Simulation summary

PBEsol run on AlB₂NSb₂ in P3m1 finished: minimum optical phonon frequency ω_min at the Γ point (imaginary modes negative) = 57.93 cm^-1
PET-OMat-S (machine-learned potential) run on Fe2CoMn3 in P2/m (remark: not the ground state) finished: minimum optical phonon frequency ω_min at the Γ point (imaginary modes negative) = 117.9 cm^-1
MACE-MPA-0 (machine-learned potential) run on Cu₃BiTe₄ in I4̄2m finished: minimum optical phonon frequency ω_min at the Γ point (imaginary modes negative) = 41.39 cm^-1
MACE-MPA-0 (machine-learned potential) run on Na2CuAsO4 in P1 (remark: doubtful) finished: minimum optical phonon frequency ω_min at the Γ point (imaginary modes negative) = 51.34 cm^-1
SevenNet-l3i5 (machine-learned potential) run on WNi₂Si₂ in I4/mmm finished: minimum optical phonon frequency ω_min at the Γ point (imaginary modes negative) = -70.84 cm^-1
rVV10 run on C₄H₁₅B₁₁Br₆Pb in P1̄ finished: minimum optical phonon frequency ω_min at the Γ point (imaginary modes negative) = 19.19 cm^-1
PET-OMat-S (machine-learned potential) run on Hf₃Zr₃NiSb₂ in P6̄2m finished: minimum optical phonon frequency ω_min at the Γ point (imaginary modes negative) = 83.90 cm^-1
MACE-MPA-0 (machine-learned potential) run on NbVTi₂O₈ in C222 finished: minimum optical phonon frequency ω_min at the Γ point (imaginary modes negative) = -62.77 cm^-1
r2SCAN+D3(BJ) run on C₈H₁₀ in Pbca, (100) biaxial strain, ε = -1.5% finished: minimum optical phonon frequency ω_min at the Γ point (imaginary modes negative) = 17.29 cm^-1
SevenNet-l3i5 (machine-learned potential) run on Mg₈S₃O₂SeTe₂ in Pmm2 (remark: doubtful: it relaxed to a cell whose proportions differ from the given one's by over 8%) finished: minimum optical phonon frequency ω_min at the Γ point (imaginary modes negative) = -28.19 cm^-1
MACE-MPA-0 (machine-learned potential) run on VNb₂Cr₂N₅ in Imm2 finished: minimum optical phonon frequency ω_min at the Γ point (imaginary modes negative) = -65.98 cm^-1
PET-OMAD-S (machine-learned potential) run on Hg4SnSe2Te3 in Imm2 finished: minimum optical phonon frequency ω_min at the Γ point (imaginary modes negative) = -27.55 cm^-1
PET-MAD-S 1.6+D3(BJ) (machine-learned potential) run on C₆H₂F₄O₂ in P2₁/c, (010) biaxial strain, ε = +1% finished: minimum optical phonon frequency ω_min at the Γ point (imaginary modes negative) = 40.20 cm^-1
MACE-MPA-0 (machine-learned potential) run on SrTlO₆Cl in P312 finished: minimum optical phonon frequency ω_min at the Γ point (imaginary modes negative) = -81.16 cm^-1
PBEsol run on YAgCuZn in F-43m finished: minimum optical phonon frequency ω_min at the Γ point (imaginary modes negative) = 84.04 cm^-1
r2SCAN+D3(BJ) run on C₂₄H₁₂B₂N₄S₄ in P1̄, at 1.5 GPa finished: minimum optical phonon frequency ω_min at the Γ point (imaginary modes negative) = 40.09 cm^-1